Relaxed structures from a DFT study of these cases, among others:
- HfCl4 adsorbed on a full inhibitor layer of aniline (bound by aniline → aniline*; 3.3 per nm²) on amorphous HfO2 with 6.7 F per nm²
- the reaction HfCl4 → HfCl3* + Cl* at a full inhibitor layer of aniline (bound by aniline → aniline*; 3.3 per nm²) on amorphous HfO2 with 6.7 F per nm²
- the reaction F* + HfCl4 → Cl* + HfFCl3 at a full inhibitor layer of aniline (bound by aniline → aniline*; 3.3 per nm²) on amorphous HfO2 with 6.7 F per nm²
- the reaction [C6H7N]* + HfCl4 → [C6H7N]·HfCl4 at a full inhibitor layer of aniline (bound by aniline → aniline*; 3.3 per nm²) on amorphous HfO2 with 6.7 F per nm²
- HfCl4 adsorbed on a full inhibitor layer of aniline (bound by aniline → aniline*; 3.3 per nm²), less one molecule per cell, on amorphous HfO2 with 6.7 F per nm²
- the reaction F* + HfCl4 → Cl* + HfFCl3 at a full inhibitor layer of aniline (bound by aniline → aniline*; 3.3 per nm²), less one molecule per cell, on amorphous HfO2 with 6.7 F per nm²
- the reaction HfCl4 → HfCl3* + Cl* at a full inhibitor layer of aniline (bound by aniline → aniline*; 3.3 per nm²), less one molecule per cell, on amorphous HfO2 with 6.7 F per nm²
- the reaction HfCl4 → HfCl4* (between the inhibitors) at a full inhibitor layer of aniline (bound by aniline → aniline*; 3.3 per nm²), less one molecule per cell, on amorphous HfO2 with 6.7 F per nm²

They can include metastable forms and reference structures, such as a clean host or a free molecule. Learned potentials proposed many of the starting structures, and made any amorphous part.

A slab (C24Cl4F8H34Hf29N4O55), relaxed in r2SCAN+rVV10 with the first 49 atoms held:
158
Lattice="11.0452 0 0 -0.3012 10.8186 0 0 0 32.5" pbc="T T F"
H 3.936 6.808 6
O 4.147 7.473 6.655
H 0.503 1.544 7.021
H 2.618 3.776 7.005
O 1.034 0.885 7.479
O 1.971 3.436 7.627
H 6.892 8.544 7.691
O 1.544 9.102 7.869
O 9.528 8.735 8.066
Hf 3.057 7.979 8.209
H 4.377 10.627 8.22
O 2.018 6.307 8.3
O 4.565 9.685 8.312
O 6.901 8.257 8.61
Hf -0.088 9.996 8.559
O 10.165 4.413 8.75
Hf 2.333 1.742 8.914
O 4.261 1.958 8.916
Hf 1.026 4.792 8.981
H 6.879 6.044 8.958
O 9.872 0.572 9.287
O 6.962 5.309 9.578
O 7.571 2.533 9.751
Hf 8.725 8.243 9.782
O 1.72 0.124 9.932
Hf 5.617 9.168 10.042
O 1.548 3.061 10.13
Hf 8.717 4.309 10.109
O 3.958 7.954 10.117
Hf 5.618 2.347 10.356
O 9.403 6.454 10.389
O 10.53 9.066 10.431
O 5.564 0.263 10.567
Hf 8.797 1.012 10.78
O 7.66 9.826 10.836
O 0.983 5.385 10.872
O 5.046 4.194 10.951
O 6.887 7.56 10.973
O 9.74 2.813 11.216
Hf 6.206 5.764 11.69
O 1.466 8.172 11.661
Hf 0.733 10.249 11.7
Hf -0.152 6.857 11.828
Hf 0.517 3.438 11.92
O 7.726 4.499 11.956
O 4.279 2.079 12.061
O 6.846 1.814 12.203
Hf 3.387 7.977 12.179
O 5.192 9.052 12.168
O 9.948 0.181 12.255
O 0.985 1.495 12.344
O 4.193 6.151 12.365
O 10.293 5.051 12.598
O 2.78 10.182 12.564
Hf 5.162 0.313 12.655
Hf 7.379 8.725 12.75
Hf 4.04 3.957 12.81
O 9.407 8.118 12.805
O 2.058 4.11 13.185
O 6.898 6.836 13.377
Hf 7.389 3.185 13.597
O 5.783 4.402 13.644
O 6.682 10.462 13.559
O 0.403 9.908 13.707
Hf 10.73 1.066 13.976
O 0.4 6.856 13.967
O -0.053 3.143 14.188
O 8.799 1.78 14.291
O 2.913 8.097 14.255
O 4.397 0.188 14.543
O 3.809 2.797 14.575
Hf 10.309 5.12 14.579
Hf 10.125 8.611 14.739
Hf 2.218 10.084 14.718
O 8.329 4.724 14.755
O 7.9 8.657 14.921
O 1.511 1.196 15.031
O 6.441 1.95 15.085
Hf 1.906 3.274 15.1
Hf 7.833 0.264 15.24
Hf 7.523 6.595 15.232
O 9.536 10.516 15.352
O 3.305 5.286 15.488
Hf 1.859 6.861 15.528
O 9.521 6.814 15.666
F 5.555 7.138 15.692
O 0.836 4.954 15.827
Hf 4.658 1.616 15.942
O 0.906 8.706 15.854
F 2.96 10.739 16.631
F 5.957 10.718 16.571
F 5.229 3.622 16.775
Hf 4.658 5.605 16.849
F 2.825 2.67 16.867
F 6.822 5.535 16.901
F 3.34 7.306 16.964
H 7.531 2.233 17.162
N 8.228 1.503 17.314
H 10.596 0.336 17.55
H 7.334 8.881 17.546
H -0.052 7.087 17.593
N 0.886 6.756 17.816
C 9.415 2.098 17.851
H 5.12 8.213 17.881
H 7.82 0.887 18.02
C 10.573 1.338 17.96
H 0.819 5.759 17.995
H 1.206 9.388 18.023
H 8.476 3.999 18.221
C 9.386 3.414 18.312
H 4.034 0.604 18.403
N 4.572 1.467 18.368
C 7.613 8.276 18.404
H 3.938 2.253 18.493
F 3.865 5.043 18.54
N 5.344 7.407 18.457
H 9.65 8.95 18.453
H 1.566 1.308 18.589
C 0.654 1.891 18.552
C 10.507 3.946 18.929
C 1.474 7.455 18.908
C 8.904 8.31 18.917
C 1.59 8.845 18.878
C 0.627 3.19 19.046
C 6.642 7.48 19.012
H 4.615 7.302 19.16
C 5.614 1.483 19.33
H 10.455 4.95 19.337
H 5.52 10.167 19.358
H 1.528 3.624 19.466
H 5.606 3.621 19.495
C 6.188 0.288 19.756
C 6.071 2.7 19.832
C 2.269 9.497 19.898
H 2.355 10.578 19.873
H 1.931 5.667 20.003
C 2.011 6.746 19.981
C 9.238 7.553 20.035
C 6.974 6.711 20.126
H 10.241 7.595 20.442
H 6.215 6.088 20.589
C 8.267 6.754 20.632
C 7.216 0.31 20.691
C 7.09 2.71 20.774
C 2.689 7.41 20.998
C 2.831 8.793 20.958
H 7.363 10.195 21.013
C 7.662 1.521 21.209
H 7.445 3.656 21.168
Cl 10.847 0.029 21.451
Cl 3.003 2.186 21.485
H 8.518 6.163 21.506
H 3.364 9.316 21.743
H 3.104 6.84 21.821
H 8.448 1.539 21.95
Hf 0.888 1.842 22.361
Cl 10.635 3.755 22.442
Cl 1.25 1.279 24.559

A slab (C24Cl4F8H34Hf29N4O55), relaxed in r2SCAN+rVV10 with the first 49 atoms held:
158
Lattice="11.0452 0 0 -0.3012 10.8186 0 0 0 32.5" pbc="T T F"
H 3.936 6.808 6
O 4.147 7.473 6.655
H 0.503 1.544 7.021
H 2.618 3.776 7.005
O 1.034 0.885 7.479
O 1.971 3.436 7.627
H 6.892 8.544 7.691
O 1.544 9.102 7.869
O 9.528 8.735 8.066
Hf 3.057 7.979 8.209
H 4.377 10.627 8.22
O 2.018 6.307 8.3
O 4.565 9.685 8.312
O 6.901 8.257 8.61
Hf -0.088 9.996 8.559
O 10.165 4.413 8.75
Hf 2.333 1.742 8.914
O 4.261 1.958 8.916
Hf 1.026 4.792 8.981
H 6.879 6.044 8.958
O 9.872 0.572 9.287
O 6.962 5.309 9.578
O 7.571 2.533 9.751
Hf 8.725 8.243 9.782
O 1.72 0.124 9.932
Hf 5.617 9.168 10.042
O 1.548 3.061 10.13
Hf 8.717 4.309 10.109
O 3.958 7.954 10.117
Hf 5.618 2.347 10.356
O 9.403 6.454 10.389
O 10.53 9.066 10.431
O 5.564 0.263 10.567
Hf 8.797 1.012 10.78
O 7.66 9.826 10.836
O 0.983 5.385 10.872
O 5.046 4.194 10.951
O 6.887 7.56 10.973
O 9.74 2.813 11.216
Hf 6.206 5.764 11.69
O 1.466 8.172 11.661
Hf 0.733 10.249 11.7
Hf -0.152 6.857 11.828
Hf 0.517 3.438 11.92
O 7.726 4.499 11.956
O 4.279 2.079 12.061
O 6.846 1.814 12.203
Hf 3.387 7.977 12.179
O 5.192 9.052 12.168
O 9.946 0.182 12.256
O 0.985 1.495 12.344
O 4.193 6.151 12.365
O 10.293 5.051 12.598
O 2.78 10.182 12.563
Hf 5.163 0.313 12.654
Hf 4.041 3.957 12.809
O 9.407 8.118 12.805
Hf 7.379 8.725 12.75
O 2.059 4.111 13.185
O 6.897 6.837 13.377
Hf 7.39 3.185 13.598
O 5.783 4.401 13.645
O 6.682 10.462 13.559
O 0.404 9.908 13.708
Hf 10.73 1.066 13.977
O 0.4 6.855 13.968
O -0.053 3.143 14.187
O 8.799 1.779 14.294
O 2.912 8.099 14.254
O 4.397 0.19 14.542
O 3.81 2.799 14.575
Hf 10.309 5.121 14.578
Hf 10.126 8.611 14.74
Hf 2.22 10.084 14.717
O 8.329 4.726 14.753
O 7.899 8.658 14.922
O 1.511 1.198 15.031
O 6.442 1.949 15.089
Hf 1.907 3.275 15.099
Hf 7.832 0.26 15.24
Hf 7.523 6.596 15.233
O 9.536 10.515 15.352
O 3.304 5.289 15.489
Hf 1.859 6.861 15.529
O 9.52 6.814 15.667
F 5.555 7.141 15.692
O 0.835 4.953 15.828
Hf 4.659 1.618 15.941
O 0.904 8.706 15.854
F 2.958 10.739 16.63
F 5.956 10.71 16.568
F 5.228 3.626 16.777
F 2.828 2.673 16.866
F 6.822 5.536 16.902
Hf 4.657 5.609 16.851
F 3.341 7.313 16.96
H 7.515 2.188 17.206
N 8.228 1.47 17.331
H 10.614 0.334 17.542
H 7.343 8.865 17.543
H -0.048 7.07 17.602
N 0.895 6.752 17.819
C 9.412 2.081 17.855
H 5.122 8.215 17.882
H 7.846 0.833 18.032
C 10.581 1.336 17.951
H 0.841 5.754 17.998
H 1.224 9.385 18.011
H 8.452 3.971 18.229
C 9.37 3.398 18.313
H 4.037 0.606 18.398
N 4.578 1.467 18.365
C 7.615 8.265 18.407
C 0.661 1.905 18.531
H 3.945 2.254 18.49
F 3.855 5.05 18.537
N 5.342 7.408 18.459
H 9.656 8.928 18.456
H 1.58 1.335 18.559
C 10.49 3.946 18.916
C 1.478 7.457 18.912
C 8.906 8.296 18.923
C 1.599 8.846 18.873
C 0.621 3.205 19.025
C 6.639 7.479 19.017
H 4.611 7.307 19.16
C 5.612 1.479 19.336
H 10.429 4.951 19.321
H 1.522 3.652 19.428
H 5.504 10.161 19.369
H 5.617 3.617 19.496
C 6.17 0.28 19.773
C 6.068 2.693 19.844
C 2.27 9.504 19.894
H 2.36 10.584 19.862
H 1.921 5.675 20.023
C 2.005 6.754 19.993
C 9.233 7.542 20.045
C 6.964 6.715 20.137
H 10.236 7.581 20.454
H 6.201 6.1 20.603
C 8.256 6.753 20.646
C 7.179 0.296 20.729
C 7.068 2.698 20.807
C 2.675 7.423 21.012
C 2.821 8.805 20.963
H 7.312 10.179 21.063
H 7.421 3.641 21.207
C 7.62 1.505 21.257
Cl 10.806 0.065 21.367
Cl 2.98 2.218 21.453
H 8.503 6.165 21.523
H 3.349 9.333 21.749
H 3.081 6.858 21.843
H 8.386 1.517 22.02
Hf 0.833 1.894 22.264
Cl 10.59 3.814 22.373
Cl 1.159 1.321 24.464

A slab (C24Cl4F8H34Hf29N4O55), relaxed in r2SCAN+rVV10 with the first 49 atoms held:
158
Lattice="11.0452 0 0 -0.3012 10.8186 0 0 0 32.5" pbc="T T F"
H 3.936 6.808 6
O 4.147 7.473 6.655
H 0.503 1.544 7.021
H 2.618 3.776 7.005
O 1.034 0.885 7.479
O 1.971 3.436 7.627
H 6.892 8.544 7.691
O 1.544 9.102 7.869
O 9.528 8.735 8.066
Hf 3.057 7.979 8.209
H 4.377 10.627 8.22
O 2.018 6.307 8.3
O 4.565 9.685 8.312
O 6.901 8.257 8.61
Hf -0.088 9.996 8.559
O 10.165 4.413 8.75
Hf 2.333 1.742 8.914
O 4.261 1.958 8.916
Hf 1.026 4.792 8.981
H 6.879 6.044 8.958
O 9.872 0.572 9.287
O 6.962 5.309 9.578
O 7.571 2.533 9.751
Hf 8.725 8.243 9.782
O 1.72 0.124 9.932
Hf 5.617 9.168 10.042
O 1.548 3.061 10.13
Hf 8.717 4.309 10.109
O 3.958 7.954 10.117
Hf 5.618 2.347 10.356
O 9.403 6.454 10.389
O 10.53 9.066 10.431
O 5.564 0.263 10.567
Hf 8.797 1.012 10.78
O 7.66 9.826 10.836
O 0.983 5.385 10.872
O 5.046 4.194 10.951
O 6.887 7.56 10.973
O 9.74 2.813 11.216
Hf 6.206 5.764 11.69
O 1.466 8.172 11.661
Hf 0.733 10.249 11.7
Hf -0.152 6.857 11.828
Hf 0.517 3.438 11.92
O 7.726 4.499 11.956
O 4.279 2.079 12.061
O 6.846 1.814 12.203
Hf 3.387 7.977 12.179
O 5.192 9.052 12.168
O 9.948 0.18 12.255
O 0.985 1.495 12.345
O 4.193 6.151 12.365
O 10.292 5.051 12.599
O 2.781 10.182 12.565
Hf 5.162 0.312 12.655
Hf 7.38 8.725 12.75
Hf 4.041 3.957 12.809
O 9.407 8.119 12.806
O 2.059 4.112 13.187
O 6.901 6.835 13.375
Hf 7.389 3.185 13.595
O 5.783 4.402 13.644
O 6.682 10.461 13.562
O 0.403 9.908 13.708
Hf 10.73 1.066 13.975
O 0.401 6.855 13.969
O -0.053 3.142 14.186
O 8.799 1.78 14.289
O 2.912 8.098 14.255
O 4.396 0.192 14.544
O 3.809 2.799 14.576
Hf 10.309 5.119 14.579
Hf 10.124 8.61 14.741
Hf 2.218 10.084 14.718
O 8.33 4.724 14.756
O 7.9 8.654 14.923
O 1.51 1.196 15.031
O 6.438 1.952 15.084
Hf 1.905 3.273 15.099
Hf 7.833 0.267 15.24
Hf 7.523 6.595 15.231
O 9.534 10.516 15.352
O 3.304 5.289 15.493
Hf 1.858 6.861 15.528
O 9.521 6.813 15.667
F 5.553 7.135 15.683
O 0.835 4.95 15.827
Hf 4.657 1.619 15.941
O 0.904 8.705 15.855
F 2.959 10.737 16.631
F 5.962 10.719 16.575
F 5.226 3.627 16.779
Hf 4.658 5.611 16.85
F 2.825 2.669 16.868
F 6.823 5.539 16.903
F 3.341 7.315 16.961
H 7.544 2.274 17.127
N 8.226 1.535 17.301
H 10.583 0.348 17.53
H -0.051 7.069 17.588
H 7.361 8.895 17.57
C 9.416 2.116 17.849
N 0.889 6.745 17.813
H 5.137 8.23 17.864
H 7.799 0.935 18.009
C 10.567 1.345 17.953
H 0.831 5.746 17.987
H 1.206 9.376 18.02
H 8.493 4.023 18.236
C 9.398 3.428 18.323
H 4.049 0.585 18.399
N 4.573 1.458 18.367
N 5.349 7.424 18.447
C 7.625 8.277 18.424
H 3.924 2.234 18.49
F 3.869 5.06 18.545
H 9.667 8.932 18.499
H 1.559 1.291 18.587
C 0.652 1.882 18.554
C 1.469 7.445 18.909
C 8.912 8.294 18.949
C 1.584 8.835 18.879
C 10.522 3.943 18.95
C 6.641 7.484 19.014
C 0.634 3.176 19.063
H 4.612 7.326 19.141
C 5.613 1.493 19.329
H 10.478 4.943 19.369
H 5.547 10.179 19.37
H 1.538 3.598 19.488
H 5.578 3.631 19.481
C 6.201 0.307 19.763
C 6.053 2.719 19.825
C 2.254 9.489 19.903
H 2.341 10.569 19.876
H 1.923 5.658 20.007
C 2 6.737 19.986
C 6.957 6.702 20.124
C 9.229 7.522 20.061
H 10.23 7.549 20.476
H 6.187 6.082 20.573
C 8.245 6.726 20.642
C 7.228 0.348 20.699
C 7.07 2.747 20.769
C 2.67 7.402 21.007
C 2.81 8.786 20.968
H 7.386 10.241 21.028
C 7.656 1.568 21.212
H 7.412 3.699 21.158
Cl 10.813 0.052 21.428
Cl 3.005 2.156 21.508
H 8.483 6.124 21.512
H 3.08 6.832 21.833
H 3.339 9.31 21.755
H 8.442 1.599 21.954
Hf 0.873 1.844 22.355
Cl 10.666 3.787 22.446
Cl 1.206 1.251 24.55

A slab (C24F8H34Hf28N4O55), relaxed in r2SCAN+rVV10 with the first 49 atoms held:
153
Lattice="11.0452 0 0 -0.3012 10.8186 0 0 0 30" pbc="T T F"
H 3.936 6.808 6
O 4.147 7.473 6.655
H 0.503 1.544 7.021
H 2.618 3.776 7.005
O 1.034 0.885 7.479
O 1.971 3.436 7.627
H 6.892 8.544 7.691
O 1.544 9.102 7.87
O 9.528 8.735 8.066
Hf 3.057 7.979 8.209
H 4.377 10.627 8.22
O 2.018 6.307 8.3
O 4.565 9.685 8.312
O 6.901 8.257 8.61
Hf -0.088 9.996 8.559
O 10.165 4.413 8.75
Hf 2.333 1.742 8.914
O 4.261 1.958 8.916
Hf 1.026 4.792 8.981
H 6.879 6.044 8.958
O 9.872 0.572 9.287
O 6.962 5.309 9.578
O 7.571 2.533 9.751
Hf 8.725 8.243 9.782
O 1.72 0.124 9.932
Hf 5.617 9.168 10.042
O 1.548 3.061 10.13
Hf 8.717 4.309 10.109
O 3.958 7.954 10.117
Hf 5.618 2.347 10.356
O 9.403 6.454 10.389
O 10.53 9.066 10.431
O 5.564 0.263 10.567
Hf 8.797 1.012 10.78
O 7.66 9.826 10.836
O 0.983 5.385 10.872
O 5.046 4.194 10.951
O 6.887 7.56 10.973
O 9.74 2.813 11.216
Hf 6.206 5.764 11.69
O 1.466 8.172 11.661
Hf 0.733 10.249 11.7
Hf -0.152 6.857 11.828
Hf 0.517 3.438 11.92
O 7.726 4.499 11.956
O 4.279 2.079 12.061
O 6.846 1.814 12.203
Hf 3.387 7.977 12.179
O 5.192 9.052 12.168
O 9.95 0.18 12.253
O 0.986 1.495 12.344
O 4.192 6.151 12.364
O 10.292 5.05 12.598
O 2.781 10.182 12.566
Hf 5.163 0.313 12.657
Hf 4.04 3.956 12.81
O 9.406 8.118 12.804
Hf 7.378 8.726 12.751
O 2.059 4.11 13.187
O 6.897 6.837 13.377
Hf 7.387 3.186 13.594
O 5.782 4.406 13.644
O 6.682 10.462 13.562
O 0.404 9.907 13.707
Hf 10.731 1.066 13.974
O 0.399 6.855 13.967
O -0.051 3.141 14.187
O 8.8 1.782 14.281
O 2.915 8.095 14.257
O 4.398 0.186 14.546
O 3.81 2.793 14.576
Hf 10.308 5.118 14.578
Hf 10.124 8.61 14.737
Hf 2.218 10.084 14.721
O 8.328 4.723 14.756
O 7.9 8.654 14.921
O 1.512 1.194 15.032
O 6.434 1.952 15.073
Hf 1.908 3.272 15.102
Hf 7.834 0.276 15.24
Hf 7.522 6.595 15.232
O 9.534 10.517 15.349
O 3.305 5.282 15.491
Hf 1.858 6.86 15.527
O 9.521 6.812 15.666
F 5.551 7.134 15.695
O 0.837 4.952 15.824
Hf 4.655 1.613 15.947
O 0.906 8.707 15.852
F 2.966 10.738 16.636
F 5.964 10.739 16.58
F 5.235 3.615 16.774
F 2.832 2.664 16.867
F 6.822 5.53 16.901
Hf 4.658 5.598 16.851
F 3.328 7.291 16.98
H 7.57 2.329 17.076
N 8.241 1.585 17.267
H 10.595 0.392 17.489
H 7.323 8.835 17.49
H -0.079 7.061 17.562
C 9.434 2.162 17.82
N 0.864 6.756 17.798
C 10.58 1.381 17.93
H 5.104 8.204 17.869
H 7.802 1.007 17.987
H 0.818 5.758 17.98
H 1.023 9.407 18.066
H 8.525 4.071 18.213
C 9.421 3.465 18.311
H 3.982 0.65 18.441
N 4.565 1.483 18.398
C 7.603 8.252 18.363
H 9.64 8.918 18.382
H 3.982 2.307 18.524
N 5.332 7.404 18.452
H 1.554 1.297 18.603
C 0.654 1.896 18.567
F 3.895 5.024 18.553
C 1.42 7.47 18.895
C 8.895 8.296 18.869
C 1.436 8.866 18.909
C 10.536 3.956 18.98
C 6.63 7.483 19
C 0.633 3.174 19.111
H 4.604 7.298 19.154
C 5.641 1.442 19.319
H 5.46 10.12 19.308
H 10.492 4.949 19.415
H 5.74 3.575 19.517
H 1.515 3.561 19.609
C 6.194 0.218 19.691
C 6.181 2.629 19.812
H 2.013 5.687 19.924
C 2.009 6.768 19.945
C 9.229 7.577 20.012
C 2.044 9.534 19.964
H 2.038 10.618 19.982
C 6.962 6.748 20.137
H 10.233 7.629 20.414
C 7.3 0.183 20.533
H 6.202 6.144 20.622
C 8.256 6.802 20.637
C 7.281 2.583 20.658
H 7.431 10.045 20.802
C 7.851 1.365 21.015
H 7.708 3.509 21.024
C 2.629 7.446 20.987
C 2.652 8.836 21.003
H 8.507 6.241 21.53
H 8.721 1.338 21.659
H 3.086 6.883 21.793
H 3.13 9.37 21.816

A slab (C24F8H34Hf28N4O55), relaxed in r2SCAN+rVV10 with the first 49 atoms held:
153
Lattice="11.0452 0 0 -0.3012 10.8186 0 0 0 30" pbc="T T F"
H 3.936 6.808 6
O 4.147 7.473 6.655
H 0.503 1.544 7.021
H 2.618 3.776 7.005
O 1.034 0.885 7.479
O 1.971 3.436 7.627
H 6.892 8.544 7.691
O 1.544 9.102 7.87
O 9.528 8.735 8.066
Hf 3.057 7.979 8.209
H 4.377 10.627 8.22
O 2.018 6.307 8.3
O 4.565 9.685 8.312
O 6.901 8.257 8.61
Hf -0.088 9.996 8.559
O 10.165 4.413 8.75
Hf 2.333 1.742 8.914
O 4.261 1.958 8.916
Hf 1.026 4.792 8.981
H 6.879 6.044 8.958
O 9.872 0.572 9.287
O 6.962 5.309 9.578
O 7.571 2.533 9.751
Hf 8.725 8.243 9.782
O 1.72 0.124 9.932
Hf 5.617 9.168 10.042
O 1.548 3.061 10.13
Hf 8.717 4.309 10.109
O 3.958 7.954 10.117
Hf 5.618 2.347 10.356
O 9.403 6.454 10.389
O 10.53 9.066 10.431
O 5.564 0.263 10.567
Hf 8.797 1.012 10.78
O 7.66 9.826 10.836
O 0.983 5.385 10.872
O 5.046 4.194 10.951
O 6.887 7.56 10.973
O 9.74 2.813 11.216
Hf 6.206 5.764 11.69
O 1.466 8.172 11.661
Hf 0.733 10.249 11.7
Hf -0.152 6.857 11.828
Hf 0.517 3.438 11.92
O 7.726 4.499 11.956
O 4.279 2.079 12.061
O 6.846 1.814 12.203
Hf 3.387 7.977 12.179
O 5.192 9.052 12.168
O 9.944 0.182 12.256
O 0.984 1.494 12.342
O 4.192 6.149 12.368
O 10.295 5.05 12.601
O 2.786 10.184 12.559
Hf 5.155 0.308 12.651
Hf 7.376 8.73 12.748
Hf 4.041 3.953 12.816
O 9.405 8.118 12.8
O 2.061 4.101 13.189
O 6.892 6.841 13.373
Hf 7.392 3.187 13.601
O 6.674 10.46 13.563
O 5.785 4.396 13.65
O 0.411 9.91 13.7
Hf 10.731 1.066 13.976
O 0.402 6.856 13.962
O -0.053 3.143 14.195
O 8.799 1.783 14.306
O 2.922 8.105 14.251
O 4.396 0.217 14.537
O 3.815 2.803 14.6
Hf 10.311 5.119 14.583
O 8.326 4.738 14.741
Hf 10.128 8.615 14.727
Hf 2.224 10.097 14.716
O 7.898 8.657 14.92
O 1.51 1.195 15.03
O 6.473 1.962 15.14
Hf 1.907 3.27 15.113
Hf 7.822 0.274 15.242
Hf 7.522 6.599 15.223
O 9.542 10.511 15.33
O 3.307 5.298 15.486
Hf 1.861 6.871 15.515
O 9.522 6.819 15.667
F 5.549 7.146 15.679
O 0.842 4.962 15.826
O 0.909 8.714 15.834
Hf 4.67 1.616 15.967
F 2.974 10.738 16.627
F 5.9 10.718 16.551
F 5.201 3.637 16.792
Hf 4.651 5.622 16.848
F 2.775 2.66 16.898
F 6.811 5.556 16.9
F 3.332 7.318 16.969
H 7.794 3.425 17.306
H 7.377 8.728 17.386
N 8.483 0.88 17.498
H -0.076 7.031 17.529
H 8.915 0.027 17.843
C 8.754 3.275 17.787
N 0.884 6.799 17.781
H 5.124 8.236 17.818
C 9.293 1.995 17.88
H 0.845 9.458 17.929
H 7.585 0.947 17.976
H 0.899 5.81 18.007
C 7.624 8.231 18.32
H 9.683 8.834 18.316
H 3.873 0.741 18.445
H 10.995 0.804 18.426
N 4.534 1.514 18.403
C 10.559 1.798 18.42
C 9.417 4.335 18.388
H 8.967 5.322 18.369
N 5.335 7.454 18.432
H 4.03 2.389 18.526
F 3.876 5.078 18.556
C 1.39 7.6 18.842
C 8.905 8.296 18.85
C 1.289 8.991 18.8
C 0.178 2.867 19.008
C 10.626 4.121 19.046
C 6.62 7.544 19.002
H 4.59 7.37 19.12
C 5.596 1.369 19.332
H 5.148 10.05 19.393
H 1.152 2.713 19.458
H 5.964 3.479 19.457
H 0.049 4.929 19.596
H 2.036 0.018 19.782
C 5.99 0.099 19.753
C 6.275 2.496 19.794
C 1.83 9.756 19.824
H 2.162 5.919 19.932
C 2.048 6.995 19.914
C 9.2 7.686 20.065
C 6.915 6.91 20.208
H 10.199 7.752 20.479
C 6.763 10.777 20.622
C 7.347 2.345 20.664
H 6.135 6.362 20.727
C 8.198 6.99 20.734
C 2.599 7.772 20.927
C 2.492 9.158 20.892
H 7.07 9.785 20.934
H 7.885 3.224 20.999
C 7.75 1.08 21.077
H 8.595 0.969 21.744
H 8.417 6.502 21.677
H 2.919 9.763 21.683
H 3.107 7.286 21.753

A slab (C24Cl4F8H34Hf29N4O55), relaxed in r2SCAN+rVV10 with the first 49 atoms held:
158
Lattice="11.0452 0 0 -0.3012 10.8186 0 0 0 32.5" pbc="T T F"
H 3.936 6.808 6
O 4.147 7.473 6.655
H 0.503 1.544 7.021
H 2.618 3.776 7.005
O 1.034 0.885 7.479
O 1.971 3.436 7.627
H 6.892 8.544 7.691
O 1.544 9.102 7.869
O 9.528 8.735 8.066
Hf 3.057 7.979 8.209
H 4.377 10.627 8.22
O 2.018 6.307 8.3
O 4.565 9.685 8.312
O 6.901 8.257 8.61
Hf -0.088 9.996 8.559
O 10.165 4.413 8.75
Hf 2.333 1.742 8.914
O 4.261 1.958 8.916
Hf 1.026 4.792 8.981
H 6.879 6.044 8.958
O 9.872 0.572 9.287
O 6.962 5.309 9.578
O 7.571 2.533 9.751
Hf 8.725 8.243 9.782
O 1.72 0.124 9.932
Hf 5.617 9.168 10.042
O 1.548 3.061 10.13
Hf 8.717 4.309 10.109
O 3.958 7.954 10.117
Hf 5.618 2.347 10.356
O 9.403 6.454 10.389
O 10.53 9.066 10.431
O 5.564 0.263 10.567
Hf 8.797 1.012 10.78
O 7.66 9.826 10.836
O 0.983 5.385 10.872
O 5.046 4.194 10.951
O 6.887 7.56 10.973
O 9.74 2.813 11.216
Hf 6.206 5.764 11.69
O 1.466 8.172 11.661
Hf 0.733 10.249 11.7
Hf -0.152 6.857 11.828
Hf 0.517 3.438 11.92
O 7.726 4.499 11.956
O 4.279 2.079 12.061
O 6.846 1.814 12.203
Hf 3.387 7.977 12.179
O 5.192 9.052 12.168
O 9.944 0.185 12.255
O 0.984 1.497 12.342
O 4.189 6.148 12.367
Hf 5.162 0.309 12.648
O 10.296 5.05 12.605
O 2.788 10.176 12.559
Hf 7.373 8.732 12.748
Hf 4.038 3.951 12.813
O 9.405 8.119 12.791
O 2.061 4.105 13.202
O 6.889 6.841 13.371
Hf 7.391 3.193 13.598
O 5.783 4.398 13.643
O 6.671 10.464 13.565
O 0.409 9.916 13.695
Hf 10.73 1.068 13.976
O 0.406 6.853 13.966
O -0.052 3.145 14.203
O 8.797 1.788 14.297
O 2.931 8.098 14.273
O 4.391 0.241 14.527
O 3.818 2.824 14.61
Hf 10.318 5.119 14.587
O 8.326 4.745 14.737
Hf 10.125 8.617 14.715
Hf 2.228 10.091 14.704
O 7.894 8.652 14.903
O 1.509 1.198 15.028
Hf 1.907 3.26 15.125
Hf 7.824 0.286 15.244
O 6.474 1.984 15.157
Hf 7.527 6.598 15.218
O 9.537 10.51 15.321
Hf 1.843 6.878 15.55
O 3.333 5.324 15.564
F 5.508 7.106 15.648
O 9.52 6.822 15.654
O 0.857 4.971 15.831
O 0.904 8.72 15.808
Hf 4.672 1.617 15.969
F 5.891 10.707 16.523
F 2.972 10.699 16.602
F 5.177 3.691 16.828
F 2.788 2.635 16.897
F 6.811 5.596 16.918
Hf 4.672 5.678 16.895
F 3.283 7.269 17.084
H 7.781 3.447 17.211
H 7.425 8.699 17.184
N 8.479 0.903 17.474
H -0.155 7.056 17.535
C 8.728 3.312 17.72
H 5.125 8.356 17.711
H 0.814 9.574 17.729
H 8.931 0.061 17.826
C 9.275 2.037 17.842
N 0.817 6.895 17.8
H 7.589 0.958 17.968
H 0.863 5.931 18.117
H 9.708 8.913 18.142
C 7.644 8.325 18.18
C 9.36 4.382 18.341
H 8.894 5.362 18.321
H 3.868 0.674 18.418
N 4.548 1.433 18.37
C 10.524 1.856 18.42
N 5.336 7.599 18.358
H 10.957 0.862 18.463
H 4.043 2.299 18.557
C 8.914 8.453 18.726
C 1.172 9.175 18.667
C 1.244 7.792 18.837
C 6.623 7.753 18.933
C 0.12 2.935 19.018
C 10.551 4.181 19.034
H 4.603 7.583 19.063
H 6.282 3.271 19.157
Cl 3.957 4.882 19.234
C 5.591 1.241 19.31
H 1.846 0.28 19.53
H 1.073 2.79 19.512
H -0.059 4.99 19.608
C 6.414 2.318 19.655
C 1.612 10.025 19.673
H 4.836 9.996 19.658
C 5.51 10.814 19.888
C 1.76 7.285 20.029
C 9.178 8.006 20.017
H 1.816 6.215 20.186
C 6.877 7.307 20.222
H 10.168 8.118 20.44
C 7.487 2.123 20.53
H 8.133 2.96 20.761
H 6.076 6.878 20.808
C 8.154 7.422 20.755
C 6.566 10.64 20.772
C 2.138 9.522 20.857
C 2.208 8.145 21.028
C 7.72 0.875 21.083
Cl 3.083 2.25 21.179
F 6.41 4.711 21.194
H 6.723 9.671 21.225
H 2.481 10.194 21.633
Hf 4.824 3.793 21.719
H 8.544 0.726 21.769
H 8.341 7.066 21.761
H 2.599 7.729 21.946
Cl 3.691 5.477 22.841
Cl 5.711 2.616 23.507
